1. Sn3ZnO4 (I4mm): PBE+D3(BJ) mean electronic relative permittivity 7.465
2. ordered SrZr0.5Ti0.5O3 (I4/m, tetragonal): PBEsol+U mean electronic relative permittivity 5.185, long-wavelength refractive index (mean over directions) 2.277, birefringence (extraordinary less ordinary index) 0.017
3. Ge2ZrTiO8 (C222): DFT (PBEsol) mean electronic relative permittivity 4.825, long-wavelength refractive index (mean over directions) 2.196
4. Zn3SeTe2 (P3m1, trigonal): DFT (PBEsol) (remark: doubtful) mean electronic relative permittivity 9.074, long-wavelength refractive index (mean over directions) 3.012
5. Y2VPO8 (I-4m2, tetragonal): DFT (PBEsol) mean electronic relative permittivity 3.845, long-wavelength refractive index (mean over directions) 1.961, birefringence (extraordinary less ordinary index) 0.179
6. La2YAlO6 (R-3, rhombohedral): DFT (PBE) mean electronic relative permittivity 4.686, long-wavelength refractive index (mean over directions) 2.165
7. ordered AlSb0.5As0.5 (P-4m2, tetragonal): DFT (PBEsol) (remark: doubtful) mean electronic relative permittivity 11.41
8. ordered YAl0.5Ga0.5O3 (R3, rhombohedral): DFT (PBEsol) mean electronic relative permittivity 4.366, long-wavelength refractive index (mean over directions) 2.089, birefringence (extraordinary less ordinary index) -0.062
9. ZrSiC2 (P63mc): DFT (PBEsol) (remark: doubtful) mean electronic relative permittivity 14.56, long-wavelength refractive index (mean over directions) 3.816
10. LiH2N (Fddd, orthorhombic): r2SCAN meta-GGA mean electronic relative permittivity 2.594, long-wavelength refractive index (mean over directions) 1.611
11. 2H-lead iodide (P-3m1, trigonal): PBE+D3(BJ) mean electronic relative permittivity 6.274, long-wavelength refractive index (mean over directions) 2.505 [observed: electronic permittivity 5.9 (along c, infrared reflectivity), refractive index 2.7]
12. BaCl2 (Pnma): r2SCAN meta-GGA mean electronic relative permittivity 3.057, long-wavelength refractive index (mean over directions) 1.748 [observed: refractive index 1.736 (α)]
13. LaAlO3 (I4/mcm): DFT (PBE) mean electronic relative permittivity 4.716, long-wavelength refractive index (mean over directions) 2.172, birefringence (extraordinary less ordinary index) 0.035 [observed: LaAlO3 (R-3c): refractive index 2 (single crystal, at 611 nm); LaAlO3 (phase not stated): electronic permittivity 4]
14. aluminum chloride (C2/m, monoclinic): PBE+D3(BJ) mean electronic relative permittivity 3.114, long-wavelength refractive index (mean over directions) 1.765 [observed: refractive index 1.56 (at 589 nm)]
15. Y2GeSiO7 (Cm, monoclinic): DFT (PBEsol) mean electronic relative permittivity 3.389, long-wavelength refractive index (mean over directions) 1.841
16. ZrGe2Si3O12 (P1, triclinic): r2SCAN meta-GGA mean electronic relative permittivity 2.707, long-wavelength refractive index (mean over directions) 1.645
17. InAl2N3 (Cmc21, orthorhombic): r2SCAN+D3(BJ) mean electronic relative permittivity 5.030, long-wavelength refractive index (mean over directions) 2.243
18. NaBiTiSnO6 (R3, rhombohedral): DFT (PBEsol) mean electronic relative permittivity 6.053, long-wavelength refractive index (mean over directions) 2.460, birefringence (extraordinary less ordinary index) -0.218
19. ordered BeSe0.75S0.25 (P-43m, cubic): PBE+D4 mean electronic relative permittivity 5.837, long-wavelength refractive index (mean over directions) 2.416, birefringence (extraordinary less ordinary index) 0.000
20. Si5GeN8 (R-3m): DFT (PBE) mean electronic relative permittivity 5.558
21. NaCl-type barium telluride: DFT (PBE) mean electronic relative permittivity 5.913, long-wavelength refractive index (mean over directions) 2.432, birefringence (extraordinary less ordinary index) 0.000 [observed: electronic permittivity 5.66 (rock-salt), refractive index 2.44 (cubic, at 589 nm, 298 K)]
22. ordered AgGaSe0.5S1.5 (C2, monoclinic): DFT (PBEsol) (remark: doubtful) mean electronic relative permittivity 8.152, long-wavelength refractive index (mean over directions) 2.855
23. TiSnGeSiO8 (P1, triclinic): r2SCAN meta-GGA mean electronic relative permittivity 2.645, long-wavelength refractive index (mean over directions) 1.626
24. CaMg3F8 (Pm-3m, cubic): DFT (PBEsol) mean electronic relative permittivity 2.228, long-wavelength refractive index (mean over directions) 1.492, birefringence (extraordinary less ordinary index) 0.000
25. SnGe2N4 (I-42d, tetragonal): DFT (PBEsol) (remark: doubtful) mean electronic relative permittivity 6.577, long-wavelength refractive index (mean over directions) 2.564
26. GeS2 (P42/nmc): r2SCAN+D3(BJ)-ATM mean electronic relative permittivity 5.534, long-wavelength refractive index (mean over directions) 2.352 [observed: GeS2 (amorphous): refractive index 2.2 (at 589 nm)]
27. cesium hexafluorotitanate (P-3m1, trigonal): DFT (PBEsol) mean electronic relative permittivity 2.495
28. InGaO3 (R3c, rhombohedral): DFT (PBE) mean electronic relative permittivity 4.935, long-wavelength refractive index (mean over directions) 2.221
29. ordered Ba0.5Sr0.5HfO3 (Cmmm, orthorhombic): DFT (PBE) mean electronic relative permittivity 4.505, long-wavelength refractive index (mean over directions) 2.122
30. defect chalcopyrite zinc gallium selenide (I-4, tetragonal): DFT (PBE) mean electronic relative permittivity 7.705, long-wavelength refractive index (mean over directions) 2.776
31. rock-salt rubidium hydride: DFT (PBE) mean electronic relative permittivity 2.855, long-wavelength refractive index (mean over directions) 1.690, birefringence (extraordinary less ordinary index) 0.000
32. Li4Si2PN3 (Amm2, orthorhombic): DFT (PBEsol) mean electronic relative permittivity 5.102